Simulation summary

formula & space group & method & HSE06 main Raman peak position in the region above 50 cm⁻¹ [1/cm] & HSE06 Raman efficiency of the most intense line above 50 cm⁻¹ [10⁻⁹ per cm and steradian] & total Raman scattering efficiency above 50 cm⁻¹ (HSE06, LO modes excluded) [10⁻⁹ per cm and steradian] & HSE06 area fraction of the strongest peak in the Raman spectrum [%] & ω$_{max}$(Γ) in HSE06 without LO-TO splitting [1/cm] \\
\hline
RbPrSe4 & P4/nbm & HSE06 & 269 & 3527.7 & 5732.6 & 62 & 276 \\